Relaxed structures from a DFT study of Al on Hf's site next to Ta on Hf's site in HfO2 (P21/c)

They can include metastable forms and reference structures, such as a clean host or a free molecule. Learned potentials proposed many of the starting structures, and made any amorphous part.

A periodic cell (AlHf46O96Ta), relaxed in HSE06:
144
Lattice="-4.2463 10.3485 -5.2284 4.2463 10.3485 5.2284 11.134 -5.1742 -5.2284" pbc="T T T"
Ta 7.753 7.463 -8.919
O 6.108 6.664 -8.219
O 6.718 9.089 -7.728
O 6.684 4.136 -7.636
O 8.531 1.71 -7.055
O 8.373 6.781 -7.104
O 3.42 6.857 -7.066
Hf 5.172 2.869 -6.75
Hf 5.153 7.937 -6.761
Hf -0.028 7.975 -6.755
Hf 7.349 0.227 -6.307
Hf 2.219 5.397 -6.314
Hf 2.233 10.553 -6.313
Hf 7.336 10.56 -6.314
Al 7.446 5.27 -6.124
O 9.079 -0.879 -6.013
O 3.912 4.27 -6.005
O 9.015 4.288 -6.01
O 3.928 9.441 -6.004
O 9.032 9.435 -6.009
O -1.215 9.468 -5.995
O 5.874 6.41 -5.478
O 10.957 -3.853 -5.379
O 10.882 6.496 -5.355
O 10.887 11.676 -5.353
O 5.782 1.343 -5.346
O 10.905 1.316 -5.343
O 0.644 6.503 -5.343
O 0.639 11.672 -5.342
O 5.778 11.669 -5.337
O 6.308 3.855 -5.106
O 1.107 9.015 -5.101
O 6.239 8.99 -5.116
O 8.105 6.036 -4.492
O 2.993 6.084 -4.458
O 8.108 0.898 -4.443
O 2.96 11.232 -4.429
O 8.096 11.23 -4.435
O -2.192 11.289 -4.423
Hf 4.715 4.967 -4.18
Hf 9.802 -0.23 -4.12
Hf 9.793 4.95 -4.146
Hf -0.438 10.127 -4.132
Hf 4.677 10.124 -4.14
Hf 9.807 10.142 -4.135
Hf 9.807 15.337 -4.122
Hf 6.935 7.511 -3.761
Hf 6.912 2.374 -3.704
Hf 12.021 2.369 -3.696
Hf 1.778 7.537 -3.699
Hf 12.023 7.549 -3.706
Hf 1.765 12.716 -3.699
Hf 6.925 12.723 -3.685
Hf 12.038 12.745 -3.698
O 8.566 -1.643 -3.376
O 3.493 3.49 -3.405
O 8.62 3.47 -3.383
O 8.624 8.636 -3.418
O -1.642 8.666 -3.398
O 3.473 8.654 -3.391
O -1.764 13.767 -3.393
O 3.461 13.838 -3.394
O 8.645 13.829 -3.403
O 5.346 6.448 -2.782
O 5.337 1.259 -2.733
O 10.456 1.252 -2.722
O 0.203 6.434 -2.732
O 10.463 6.434 -2.735
O 0.175 11.6 -2.731
O 5.336 11.62 -2.733
O 10.473 11.655 -2.735
O 5.325 16.788 -2.726
O 5.786 -1.258 -2.488
O 0.671 3.919 -2.478
O 5.809 3.924 -2.496
O 10.94 3.908 -2.489
O 0.675 9.095 -2.497
O 5.808 9.102 -2.505
O 10.929 9.113 -2.493
O 0.578 14.233 -2.496
O 5.799 14.271 -2.494
O 7.66 6.859 -1.853
O 2.534 1.69 -1.837
O 7.656 1.695 -1.815
O 12.777 1.696 -1.819
O 2.533 6.856 -1.824
O 12.781 6.879 -1.826
O 2.511 12.052 -1.825
O 7.677 12.064 -1.824
O 2.51 17.216 -1.825
Hf -0.894 2.799 -1.531
Hf 4.241 2.802 -1.537
Hf 9.363 2.799 -1.515
Hf -0.919 8.001 -1.51
Hf 4.249 7.981 -1.538
Hf 9.356 7.977 -1.531
Hf -0.992 13.086 -1.521
Hf 4.227 13.156 -1.527
Hf 1.335 0.207 -1.126
Hf 1.339 5.396 -1.086
Hf 6.468 5.391 -1.097
Hf 11.587 5.391 -1.086
Hf 1.331 10.563 -1.089
Hf 6.476 10.582 -1.104
Hf 1.304 15.721 -1.094
O 3.026 4.26 -0.769
O 8.166 4.281 -0.778
O 13.309 4.302 -0.79
O 3.039 9.457 -0.794
O 8.17 9.458 -0.791
O 3.021 14.636 -0.786
O 4.879 6.482 -0.13
O 10.007 6.507 -0.121
O 4.893 11.68 -0.127
O 5.354 3.84 0.125
O 10.493 3.844 0.125
O 0.226 9.012 0.116
O 5.36 9.009 0.111
O 10.492 9.026 0.118
O 0.219 14.184 0.118
O 5.348 14.201 0.124
O 0.238 19.372 0.132
O 0.251 3.76 0.184
O 2.075 6.04 0.805
O 7.214 6.071 0.777
O 12.321 6.065 0.779
O 2.075 11.233 0.787
O 7.212 11.24 0.784
O 2.066 16.427 0.785
Hf 3.768 4.933 1.092
Hf 8.922 4.962 1.09
Hf 3.791 10.129 1.074
Hf 8.92 10.138 1.087
Hf 3.779 15.318 1.09
Hf 6.015 7.535 1.521
Hf 11.151 7.556 1.534
Hf 6.034 12.73 1.518
O 2.602 8.64 1.819
O 7.713 8.659 1.833
O 2.598 13.827 1.825
O 4.446 6.415 2.485
O 4.456 11.604 2.478
O 4.916 9.087 2.729
Hf 3.341 7.981 3.708

A periodic cell (AlHf46O96Ta, charge -1, net moment 1 μB), relaxed in HSE06:
144
Lattice="-4.2463 10.3485 -5.2284 4.2463 10.3485 5.2284 11.134 -5.1742 -5.2284" pbc="T T T"
Hf 7.7 7.426 -8.909
O 5.949 6.594 -8.158
O 6.711 4.105 -7.656
O 6.673 9.1 -7.719
O 8.529 1.711 -7.054
O 8.384 6.733 -7.032
O 3.374 6.892 -7.043
Hf 5.143 7.926 -6.76
Hf -0.02 7.966 -6.762
Hf 5.189 2.887 -6.749
Hf 7.339 0.232 -6.309
Hf 2.217 5.398 -6.309
Hf 2.234 10.55 -6.309
Hf 7.327 10.555 -6.317
Al 7.48 5.29 -6.119
O 9.039 -0.888 -6.019
O 3.921 4.288 -6.008
O 9.022 4.273 -5.99
O -1.205 9.442 -6.025
O 3.928 9.45 -5.995
O 9.026 9.438 -6.007
O 10.892 -3.882 -5.411
O 5.867 6.426 -5.432
O 10.901 1.331 -5.342
O 5.777 1.353 -5.344
O 0.641 6.5 -5.34
O 10.889 6.488 -5.346
O 0.652 11.674 -5.347
O 5.783 11.675 -5.336
O 10.889 11.681 -5.348
O 6.315 3.864 -5.11
O 1.117 9.009 -5.107
O 6.245 8.998 -5.105
O 8.105 0.911 -4.451
O 8.099 6.017 -4.451
O -2.145 11.227 -4.479
O 2.988 6.079 -4.445
O 2.966 11.234 -4.424
O 8.101 11.238 -4.433
Hf 4.72 4.976 -4.176
Hf 9.797 -0.231 -4.13
Hf 9.802 4.949 -4.134
Hf -0.455 10.129 -4.15
Hf 4.679 10.125 -4.138
Hf 9.809 10.139 -4.137
Ta 9.835 15.356 -4.13
Hf 6.929 7.511 -3.752
Hf 6.914 2.378 -3.703
Hf 12.025 2.367 -3.695
Hf 1.775 7.54 -3.69
Hf 12.022 7.548 -3.71
Hf 1.762 12.716 -3.692
Hf 6.946 12.735 -3.687
Hf 12.032 12.757 -3.69
O 8.542 -1.618 -3.374
O 3.501 3.488 -3.41
O 8.628 3.464 -3.377
O -1.628 8.643 -3.401
O 8.624 8.633 -3.418
O 3.477 8.653 -3.387
O -1.705 13.764 -3.379
O 3.472 13.831 -3.398
O 8.688 13.857 -3.406
O 5.343 6.447 -2.764
O 5.341 1.262 -2.735
O 10.458 1.259 -2.726
O 0.203 6.425 -2.727
O 10.46 6.438 -2.73
O 0.189 11.588 -2.728
O 5.354 11.625 -2.738
O 10.469 11.651 -2.732
O 5.319 16.78 -2.732
O 5.781 -1.252 -2.494
O 0.678 3.917 -2.499
O 5.813 3.927 -2.494
O 10.948 3.916 -2.48
O 0.681 9.086 -2.487
O 5.807 9.104 -2.499
O 10.924 9.113 -2.495
O 0.621 14.228 -2.484
O 5.809 14.273 -2.496
O 2.541 1.693 -1.849
O 7.659 1.697 -1.814
O 12.771 1.704 -1.809
O 2.529 6.86 -1.814
O 7.655 6.87 -1.835
O 12.777 6.878 -1.835
O 2.525 12.044 -1.824
O 7.685 12.085 -1.826
O 2.511 17.206 -1.83
Hf -0.894 2.806 -1.53
Hf 4.241 2.803 -1.536
Hf 9.367 2.799 -1.513
Hf -0.914 8 -1.508
Hf 4.245 7.98 -1.529
Hf 9.358 7.978 -1.53
Hf -1.02 13.07 -1.533
Hf 4.233 13.156 -1.53
Hf 1.345 0.216 -1.106
Hf 1.325 5.381 -1.078
Hf 6.464 5.394 -1.087
Hf 11.6 5.398 -1.075
Hf 1.332 10.562 -1.088
Hf 6.483 10.589 -1.109
Hf 1.303 15.716 -1.091
O 3.028 4.263 -0.771
O 8.173 4.285 -0.78
O 13.327 4.315 -0.758
O 3.041 9.456 -0.785
O 8.177 9.472 -0.803
O 3.028 14.634 -0.789
O 4.888 6.493 -0.123
O 10.021 6.505 -0.118
O 4.898 11.682 -0.133
O 0.208 3.81 0.12
O 5.356 3.84 0.127
O 10.504 3.848 0.129
O 0.238 9.016 0.124
O 5.365 9.017 0.116
O 10.482 9.027 0.117
O 0.215 14.185 0.122
O 5.353 14.2 0.116
O 0.222 19.381 0.135
O 2.07 6.037 0.812
O 7.215 6.063 0.784
O 12.356 6.087 0.778
O 2.085 11.239 0.786
O 7.214 11.24 0.779
O 2.064 16.423 0.789
Hf 3.756 4.906 1.114
Hf 8.924 4.96 1.091
Hf 3.798 10.132 1.082
Hf 8.92 10.138 1.087
Hf 3.778 15.318 1.087
Hf 6.009 7.532 1.525
Hf 11.159 7.556 1.535
Hf 6.036 12.732 1.515
O 7.719 8.646 1.815
O 2.599 8.65 1.833
O 2.595 13.83 1.822
O 4.437 6.408 2.494
O 4.466 11.609 2.469
O 4.918 9.078 2.735
Hf 3.343 7.981 3.716

A periodic cell (AlHf46O96Ta, charge -2, net moment 2 μB), relaxed in HSE06:
144
Lattice="-4.2463 10.3485 -5.2284 4.2463 10.3485 5.2284 11.134 -5.1742 -5.2284" pbc="T T T"
Hf 7.739 7.483 -8.908
O 6.045 6.588 -8.147
O 6.713 4.036 -7.73
O 6.68 9.113 -7.719
O 8.529 1.718 -7.05
O 8.413 6.763 -7.021
O 3.396 6.882 -7.049
Hf 5.162 7.919 -6.763
Hf -0.011 7.967 -6.756
Hf 5.192 2.888 -6.749
Hf 7.339 0.238 -6.307
Hf 2.242 5.392 -6.286
Hf 2.235 10.565 -6.318
Hf 7.326 10.559 -6.312
Al 7.507 5.316 -6.076
O 9.044 -0.878 -6.025
O 3.944 4.284 -6.003
O 9.064 4.305 -6.018
O 9.03 9.446 -6.006
O -1.195 9.454 -6.028
O 3.93 9.451 -6.01
O 10.919 -3.867 -5.399
O 5.902 6.435 -5.449
O 10.898 1.337 -5.343
O 5.767 1.363 -5.345
O 0.647 6.495 -5.341
O 10.912 6.494 -5.344
O 0.65 11.68 -5.348
O 5.775 11.674 -5.343
O 10.881 11.678 -5.341
O 6.437 3.907 -5.195
O 1.121 9.005 -5.109
O 6.238 8.991 -5.106
O 8.153 6.042 -4.451
O -2.161 11.219 -4.452
O 8.088 0.908 -4.446
O 3.001 6.071 -4.435
O 2.966 11.24 -4.432
O 8.089 11.231 -4.428
Ta 4.786 4.955 -4.199
Hf 9.782 -0.217 -4.133
Hf 9.821 4.947 -4.138
Hf -0.447 10.13 -4.149
Hf 4.68 10.12 -4.144
Hf 9.794 10.128 -4.129
Hf 9.818 15.341 -4.122
Hf 6.881 2.425 -3.727
Hf 12.027 2.367 -3.695
Hf 1.797 7.523 -3.697
Hf 6.895 7.467 -3.746
Hf 12.028 7.549 -3.702
Hf 1.76 12.721 -3.7
Hf 6.927 12.73 -3.681
Hf 12.019 12.762 -3.69
O 8.563 -1.651 -3.393
O 3.475 3.473 -3.387
O 8.639 3.464 -3.396
O -1.622 8.633 -3.419
O 8.608 8.628 -3.415
O 3.479 8.658 -3.39
O -1.683 13.787 -3.368
O 3.472 13.834 -3.4
O 8.626 13.842 -3.398
O 5.332 1.264 -2.739
O 10.456 1.262 -2.728
O 0.205 6.427 -2.73
O 10.471 6.432 -2.729
O 5.319 6.484 -2.701
O 0.191 11.599 -2.731
O 5.337 11.625 -2.738
O 10.465 11.631 -2.729
O 5.326 16.783 -2.727
O 5.789 -1.251 -2.493
O 0.668 3.921 -2.49
O 5.857 3.91 -2.497
O 10.947 3.911 -2.485
O 0.681 9.097 -2.493
O 5.808 9.114 -2.501
O 10.922 9.104 -2.493
O 0.637 14.24 -2.483
O 5.805 14.275 -2.489
O 2.534 1.694 -1.827
O 7.654 1.702 -1.828
O 12.774 1.697 -1.812
O 7.666 6.849 -1.841
O 2.517 6.882 -1.799
O 12.777 6.884 -1.819
O 2.523 12.051 -1.827
O 7.674 12.072 -1.817
O 2.516 17.211 -1.821
Hf 4.229 2.83 -1.559
Hf -0.888 2.805 -1.525
Hf 9.352 2.801 -1.524
Hf -0.907 8.004 -1.52
Hf 4.255 7.972 -1.53
Hf 9.348 7.978 -1.537
Hf -1.002 13.077 -1.518
Hf 4.235 13.157 -1.528
Hf 1.344 0.214 -1.107
Hf 1.327 5.39 -1.078
Hf 6.449 5.397 -1.097
Hf 11.589 5.394 -1.08
Hf 1.341 10.561 -1.091
Hf 6.478 10.586 -1.107
Hf 1.306 15.722 -1.079
O 3.017 4.269 -0.753
O 8.167 4.288 -0.784
O 13.296 4.294 -0.794
O 3.05 9.473 -0.79
O 8.175 9.468 -0.798
O 3.027 14.633 -0.786
O 4.877 6.494 -0.096
O 10 6.512 -0.121
O 4.895 11.68 -0.135
O 0.211 3.829 0.125
O 10.488 3.845 0.126
O 5.354 3.85 0.121
O 0.258 9.013 0.121
O 5.371 9.01 0.113
O 10.485 9.032 0.118
O 0.215 14.184 0.127
O 5.352 14.198 0.118
O 0.241 19.363 0.1
O 2.069 6.039 0.816
O 7.211 6.065 0.784
O 12.304 6.056 0.786
O 2.089 11.237 0.796
O 7.202 11.22 0.791
O 2.065 16.413 0.795
Hf 3.771 4.926 1.114
Hf 8.922 4.963 1.089
Hf 3.805 10.136 1.078
Hf 8.92 10.144 1.09
Hf 3.781 15.318 1.09
Hf 6.015 7.536 1.53
Hf 11.149 7.556 1.534
Hf 6.054 12.744 1.527
O 2.611 8.64 1.82
O 7.729 8.641 1.819
O 2.599 13.825 1.824
O 4.442 6.416 2.507
O 4.458 11.607 2.479
O 4.924 9.084 2.723
Hf 3.346 7.983 3.709

A periodic cell (AlHf46O96Ta), relaxed in DD-r2SCAN (22% exact exchange):
144
Lattice="-4.2408 10.328 -5.2028 4.2408 10.328 5.2028 11.0645 -5.164 -5.2028" pbc="T T T"
Ta 7.688 7.45 -8.875
O 6.052 6.642 -8.169
O 6.673 9.068 -7.697
O 6.641 4.12 -7.61
O 8.305 6.774 -7.055
O 8.456 1.726 -7.003
O 3.371 6.862 -7.015
Hf 5.131 2.858 -6.718
Hf 5.11 7.918 -6.727
Hf -0.045 7.955 -6.721
Hf 7.295 0.223 -6.277
Hf 2.189 5.382 -6.283
Hf 2.203 10.529 -6.282
Hf 7.282 10.534 -6.283
Al 7.396 5.256 -6.092
O 9.032 -0.858 -6.001
O 3.889 4.279 -5.993
O 8.966 4.294 -5.992
O 3.905 9.441 -5.991
O 8.983 9.432 -5.995
O -1.212 9.466 -5.981
O 5.826 6.399 -5.445
O 10.884 -3.844 -5.347
O 5.733 1.343 -5.315
O 10.831 1.316 -5.311
O 0.62 6.492 -5.312
O 10.81 6.484 -5.322
O 5.729 11.648 -5.306
O 0.616 11.652 -5.312
O 10.812 11.656 -5.321
O 6.274 3.849 -5.091
O 1.094 8.996 -5.081
O 6.201 8.97 -5.097
O 8.042 6.007 -4.453
O 8.044 0.879 -4.406
O 2.955 6.054 -4.42
O 2.921 11.191 -4.39
O 8.03 11.187 -4.397
O -2.201 11.254 -4.391
Hf 4.684 4.96 -4.162
Hf 9.745 -0.226 -4.101
Hf 9.737 4.942 -4.124
Hf -0.445 10.11 -4.112
Hf 4.645 10.107 -4.119
Hf 9.75 10.124 -4.114
Hf 9.75 15.308 -4.103
Hf 6.868 2.374 -3.687
Hf 11.952 2.367 -3.678
Hf 1.757 7.525 -3.681
Hf 6.889 7.5 -3.742
Hf 11.953 7.536 -3.688
Hf 1.745 12.694 -3.68
Hf 6.88 12.7 -3.668
Hf 11.964 12.727 -3.677
O 8.527 -1.656 -3.376
O 8.583 3.444 -3.382
O 3.48 3.466 -3.405
O -1.631 8.633 -3.396
O 3.461 8.618 -3.39
O 8.587 8.599 -3.417
O -1.754 13.724 -3.388
O 3.449 13.792 -3.393
O 8.609 13.782 -3.404
O 5.306 6.432 -2.763
O 10.392 1.245 -2.703
O 5.299 1.254 -2.715
O 0.188 6.42 -2.713
O 10.399 6.418 -2.716
O 0.162 11.575 -2.712
O 5.297 11.594 -2.714
O 10.409 11.625 -2.716
O 5.286 16.751 -2.708
O 5.758 -1.254 -2.481
O 0.668 3.913 -2.472
O 5.781 3.917 -2.491
O 10.887 3.901 -2.481
O 0.673 9.078 -2.489
O 5.782 9.083 -2.5
O 10.877 9.094 -2.486
O 0.577 14.206 -2.489
O 5.771 14.244 -2.487
O 2.506 1.703 -1.815
O 7.601 1.709 -1.79
O 12.697 1.71 -1.793
O 2.504 6.858 -1.798
O 7.605 6.863 -1.827
O 12.701 6.884 -1.8
O 2.482 12.046 -1.798
O 7.624 12.056 -1.799
O 2.48 17.2 -1.801
Hf -0.891 2.789 -1.525
Hf 4.218 2.793 -1.53
Hf 9.316 2.789 -1.506
Hf -0.915 7.982 -1.502
Hf 4.227 7.96 -1.531
Hf 9.309 7.957 -1.523
Hf -0.988 13.056 -1.512
Hf 4.205 13.127 -1.518
Hf 1.326 0.204 -1.122
Hf 1.327 5.38 -1.079
Hf 6.432 5.376 -1.091
Hf 11.527 5.376 -1.081
Hf 1.322 10.538 -1.084
Hf 6.441 10.556 -1.099
Hf 1.293 15.688 -1.087
O 3.022 4.267 -0.778
O 8.139 4.29 -0.791
O 13.257 4.312 -0.804
O 3.037 9.455 -0.807
O 8.143 9.457 -0.804
O 3.018 14.625 -0.799
O 4.848 6.47 -0.123
O 9.953 6.495 -0.114
O 4.864 11.659 -0.121
O 5.336 3.83 0.119
O 10.451 3.834 0.12
O 0.234 8.993 0.111
O 5.343 8.989 0.103
O 10.449 9.007 0.113
O 0.225 14.153 0.112
O 5.33 14.172 0.118
O 0.247 19.333 0.124
O 0.258 3.75 0.177
O 2.054 6.008 0.818
O 7.169 6.04 0.79
O 12.253 6.034 0.793
O 2.056 11.191 0.8
O 7.168 11.199 0.795
O 2.046 16.379 0.798
Hf 3.755 4.926 1.088
Hf 8.885 4.955 1.085
Hf 3.779 10.112 1.069
Hf 8.883 10.121 1.081
Hf 3.765 15.292 1.085
Hf 5.99 7.523 1.513
Hf 11.1 7.543 1.526
Hf 6.008 12.708 1.509
O 2.61 8.603 1.793
O 7.695 8.623 1.808
O 2.605 13.78 1.799
O 4.426 6.401 2.479
O 4.436 11.58 2.471
O 4.908 9.071 2.709
Hf 3.34 7.961 3.689

A periodic cell (AlHf46O96Ta, charge -1, net moment 1 μB), relaxed in DD-r2SCAN (22% exact exchange):
144
Lattice="-4.2408 10.328 -5.2028 4.2408 10.328 5.2028 11.0645 -5.164 -5.2028" pbc="T T T"
Hf 7.638 7.419 -8.865
O 5.898 6.577 -8.11
O 6.627 9.083 -7.687
O 6.666 4.092 -7.628
O 8.455 1.728 -7.004
O 8.316 6.731 -6.983
O 3.327 6.898 -6.993
Hf 5.146 2.878 -6.716
Hf -0.037 7.95 -6.729
Hf 5.1 7.91 -6.725
Hf 7.286 0.23 -6.28
Hf 2.188 5.386 -6.279
Hf 2.205 10.53 -6.28
Hf 7.274 10.532 -6.287
Al 7.427 5.276 -6.087
O 8.993 -0.866 -6.007
O 3.897 4.298 -5.995
O 8.973 4.281 -5.973
O -1.201 9.446 -6.013
O 8.978 9.438 -5.994
O 3.905 9.453 -5.982
O 10.823 -3.867 -5.381
O 5.818 6.419 -5.4
O 10.827 1.333 -5.311
O 5.728 1.355 -5.313
O 0.618 6.492 -5.309
O 10.816 6.479 -5.315
O 0.629 11.657 -5.317
O 5.735 11.657 -5.306
O 10.814 11.661 -5.316
O 6.282 3.86 -5.095
O 1.104 8.992 -5.087
O 6.208 8.981 -5.086
O 8.042 0.895 -4.416
O 8.035 5.99 -4.413
O 2.95 6.051 -4.409
O -2.156 11.195 -4.445
O 2.926 11.196 -4.386
O 8.037 11.198 -4.395
Hf 4.689 4.972 -4.158
Hf 9.741 -0.224 -4.111
Hf 9.746 4.944 -4.114
Hf -0.461 10.115 -4.13
Hf 4.648 10.111 -4.118
Hf 9.752 10.124 -4.116
Ta 9.778 15.327 -4.113
Hf 6.87 2.38 -3.687
Hf 11.955 2.369 -3.678
Hf 1.756 7.531 -3.673
Hf 6.884 7.502 -3.734
Hf 11.952 7.538 -3.693
Hf 1.742 12.697 -3.675
Hf 6.902 12.715 -3.67
Hf 11.959 12.74 -3.67
O 8.503 -1.627 -3.372
O 8.591 3.441 -3.377
O 3.489 3.467 -3.411
O -1.617 8.613 -3.401
O 3.465 8.619 -3.388
O 8.587 8.599 -3.418
O -1.695 13.727 -3.375
O 3.46 13.787 -3.398
O 8.648 13.81 -3.405
O 5.303 1.26 -2.718
O 10.394 1.257 -2.708
O 0.189 6.414 -2.709
O 5.304 6.434 -2.745
O 10.397 6.424 -2.711
O 0.176 11.567 -2.71
O 5.315 11.602 -2.72
O 10.405 11.624 -2.714
O 5.281 16.747 -2.714
O 5.753 -1.245 -2.486
O 0.675 3.914 -2.493
O 5.785 3.924 -2.489
O 10.895 3.912 -2.474
O 0.678 9.072 -2.481
O 5.781 9.088 -2.494
O 10.872 9.096 -2.489
O 0.619 14.205 -2.478
O 5.781 14.249 -2.489
O 2.513 1.71 -1.827
O 7.605 1.714 -1.789
O 12.692 1.72 -1.785
O 2.501 6.866 -1.79
O 7.6 6.877 -1.81
O 12.7 6.884 -1.813
O 2.496 12.041 -1.799
O 7.631 12.079 -1.801
O 2.482 17.194 -1.806
Hf -0.89 2.799 -1.525
Hf 4.219 2.797 -1.529
Hf 9.321 2.793 -1.506
Hf -0.91 7.983 -1.501
Hf 4.224 7.962 -1.523
Hf 9.312 7.96 -1.523
Hf -1.016 13.044 -1.525
Hf 4.211 13.129 -1.523
Hf 1.335 0.216 -1.103
Hf 1.315 5.37 -1.073
Hf 6.429 5.382 -1.083
Hf 11.541 5.388 -1.071
Hf 1.323 10.54 -1.084
Hf 6.448 10.566 -1.105
Hf 1.294 15.685 -1.086
O 3.024 4.273 -0.782
O 8.145 4.298 -0.794
O 13.273 4.325 -0.774
O 3.04 9.458 -0.8
O 8.151 9.474 -0.817
O 3.025 14.627 -0.803
O 4.857 6.483 -0.117
O 9.966 6.497 -0.112
O 4.869 11.663 -0.128
O 0.216 3.804 0.115
O 5.338 3.834 0.12
O 10.461 3.842 0.123
O 0.246 8.999 0.118
O 5.348 9 0.107
O 10.44 9.01 0.111
O 0.222 14.157 0.114
O 5.335 14.174 0.11
O 0.23 19.341 0.123
O 2.051 6.011 0.823
O 7.17 6.035 0.796
O 12.289 6.066 0.785
O 2.066 11.201 0.797
O 7.17 11.201 0.79
O 2.045 16.377 0.801
Hf 3.745 4.904 1.107
Hf 8.887 4.955 1.085
Hf 3.786 10.118 1.075
Hf 8.883 10.124 1.082
Hf 3.764 15.295 1.082
Hf 5.985 7.524 1.516
Hf 11.108 7.547 1.526
Hf 6.011 12.713 1.505
O 2.607 8.617 1.806
O 7.702 8.613 1.788
O 2.603 13.786 1.794
O 4.418 6.398 2.487
O 4.447 11.588 2.461
O 4.91 9.066 2.713
Hf 3.342 7.964 3.695

A periodic cell (AlHf46O96Ta, charge -2, net moment 2 μB), relaxed in DD-r2SCAN (22% exact exchange):
144
Lattice="-4.2408 10.328 -5.2028 4.2408 10.328 5.2028 11.0645 -5.164 -5.2028" pbc="T T T"
Hf 7.677 7.47 -8.866
O 5.992 6.571 -8.103
O 6.669 4.033 -7.695
O 6.635 9.094 -7.687
O 8.457 1.733 -7.001
O 8.347 6.759 -6.974
O 3.352 6.883 -7.001
Hf 5.152 2.879 -6.717
Hf -0.027 7.948 -6.724
Hf 5.121 7.901 -6.729
Hf 7.287 0.234 -6.279
Hf 2.211 5.378 -6.257
Hf 2.207 10.54 -6.289
Hf 7.275 10.534 -6.282
O 9 -0.857 -6.014
O 3.913 4.284 -5.995
O 9.013 4.31 -6.001
Al 7.453 5.301 -6.046
O 3.909 9.449 -5.997
O 8.984 9.443 -5.993
O -1.191 9.453 -6.016
O 10.848 -3.858 -5.369
O 5.866 6.427 -5.423
O 10.826 1.336 -5.312
O 5.72 1.361 -5.315
O 0.619 6.485 -5.312
O 10.84 6.481 -5.313
O 0.628 11.659 -5.319
O 5.73 11.653 -5.312
O 10.809 11.657 -5.312
O 6.399 3.89 -5.174
O 1.11 8.986 -5.09
O 6.203 8.975 -5.087
O 8.028 0.889 -4.411
O 2.954 6.047 -4.405
O 8.09 6.011 -4.412
O -2.171 11.181 -4.419
O 2.929 11.199 -4.395
O 8.027 11.19 -4.392
Ta 4.748 4.948 -4.181
Hf 9.73 -0.214 -4.113
Hf 9.766 4.939 -4.118
Hf -0.453 10.114 -4.13
Hf 4.649 10.104 -4.123
Hf 9.741 10.113 -4.11
Hf 9.764 15.314 -4.103
Hf 6.843 2.421 -3.71
Hf 11.96 2.365 -3.679
Hf 1.775 7.513 -3.68
Hf 6.859 7.462 -3.73
Hf 11.959 7.536 -3.686
Hf 1.742 12.699 -3.683
Hf 6.885 12.707 -3.664
Hf 11.951 12.74 -3.672
O 8.526 -1.663 -3.394
O 3.457 3.445 -3.384
O 8.604 3.438 -3.395
O -1.608 8.599 -3.418
O 3.468 8.623 -3.39
O 8.575 8.595 -3.415
O -1.669 13.744 -3.366
O 3.461 13.788 -3.4
O 8.595 13.793 -3.402
O 5.297 1.259 -2.722
O 10.395 1.256 -2.71
O 0.192 6.413 -2.712
O 10.41 6.417 -2.711
O 5.296 6.47 -2.688
O 0.18 11.574 -2.714
O 5.301 11.599 -2.72
O 10.404 11.606 -2.712
O 5.289 16.747 -2.71
O 5.763 -1.248 -2.487
O 0.666 3.914 -2.484
O 5.829 3.901 -2.487
O 10.897 3.905 -2.479
O 0.679 9.081 -2.487
O 5.785 9.096 -2.497
O 10.874 9.088 -2.487
O 0.637 14.213 -2.477
O 5.778 14.247 -2.484
O 2.506 1.706 -1.805
O 7.604 1.714 -1.803
O 12.698 1.711 -1.789
O 2.492 6.882 -1.778
O 7.618 6.855 -1.815
O 12.699 6.89 -1.794
O 2.496 12.045 -1.802
O 7.625 12.062 -1.796
O 2.487 17.196 -1.798
Hf 4.208 2.82 -1.552
Hf -0.883 2.795 -1.519
Hf 9.309 2.791 -1.516
Hf -0.903 7.986 -1.512
Hf 4.235 7.951 -1.525
Hf 9.306 7.959 -1.529
Hf -0.996 13.048 -1.511
Hf 4.214 13.128 -1.521
Hf 1.335 0.21 -1.104
Hf 1.319 5.375 -1.074
Hf 6.417 5.382 -1.095
Hf 11.532 5.379 -1.076
Hf 1.334 10.537 -1.087
Hf 6.445 10.56 -1.103
Hf 1.298 15.687 -1.076
O 3.014 4.275 -0.764
O 8.143 4.297 -0.798
O 13.247 4.304 -0.81
O 3.05 9.471 -0.805
O 8.151 9.467 -0.812
O 3.025 14.623 -0.8
O 4.85 6.481 -0.095
O 9.95 6.501 -0.115
O 4.867 11.658 -0.13
O 0.22 3.818 0.119
O 5.338 3.841 0.116
O 10.448 3.836 0.119
O 0.266 8.993 0.114
O 5.355 8.989 0.105
O 10.445 9.012 0.112
O 0.223 14.154 0.119
O 5.332 14.168 0.112
O 0.25 19.323 0.094
O 2.052 6.009 0.826
O 7.168 6.034 0.795
O 12.238 6.025 0.797
O 2.071 11.195 0.808
O 7.159 11.178 0.802
O 2.045 16.362 0.808
Hf 3.761 4.919 1.107
Hf 8.886 4.956 1.083
Hf 3.795 10.118 1.071
Hf 8.884 10.127 1.084
Hf 3.77 15.291 1.084
Hf 5.992 7.523 1.519
Hf 11.101 7.543 1.525
Hf 6.028 12.72 1.517
O 2.62 8.604 1.792
O 7.712 8.605 1.792
O 2.608 13.777 1.796
O 4.425 6.402 2.497
O 4.439 11.581 2.47
O 4.917 9.068 2.702
Hf 3.346 7.963 3.689
